compound; case; method; remark; E_mix (reference: In₅GaSe₆ and In₅GaTe₆ sheets of the same type) [meV per atom]
In5GaTe5Se; sheet; PBE+rVV10L; doubtful: it includes the strain energy of another functional's geometry; 11.97
In₅GaTeSe₅; isolated sheet; SCAN; doubtful: it includes the strain energy of another functional's geometry; 6.850